{"compound": "C8H12Br2O", "space_group": "P-1", "method": "r²SCAN+rVV10", "bulk modulus [GPa]": 12}
{"compound": "Ni2MnSbO6", "space_group": "P1", "method": "r²SCAN+U", "Curie temperature [K]": 54, "TMF [K]": 84, "Curie–Weiss θ [K]": -39, "bandwidth of the spin-wave dispersion [meV]": 27, "spin-wave exchange stiffness D [meV Å²]": 44, "exchange stiffness A [pJ/m]": 0.67}
{"compound": "AgAsF6", "space_group": "P-31c", "method": "r2SCAN", "electron effective mass for density of states calculations [mₑ]": 0.62, "effective density of states in the conduction band at 300 K [cm⁻³]": 1.2e+19, "spacing of the two lowest CBs [eV]": 1.26, "valence-band hole effective mass [mₑ]": 27, "mh* (DOS) [mₑ]": 38, "effective DOS Nv (T = 300 K) [cm⁻³]": 5.9e+21}
{"compound": "ordered TaW0.25Mo0.75", "space_group": "Pmmm", "method": "r2SCAN", "abs. cross section per particle volume (small sphere in water, 400–700 nm) [μm²/μm³]": 14, "abs. cross section per particle volume (small sphere in water, 700–1350 nm) [μm²/μm³]": 4.2}